Calculated properties

Q: What does LAK on r2SCAN geometries give for the F-43m SiGe host with bismuth incorporated at 3.12% of the silicon lattice positions (7.3×10²⁰ cm⁻³) (ordered alloy, periodic dopants in charge state q = 0, undoped lattice parameters from r2SCAN, w/o SOC) (remark: not checked against measurements; the band is ill-defined at some k-points)?
A: The spectral weight kept by the unfolded band (at the Fermi surface) is 61 %, the share of the band on Bi (at the Fermi surface) is 8.3 % and the share of the band on the replaced atom before doping (at the Fermi surface) is 1.5 %.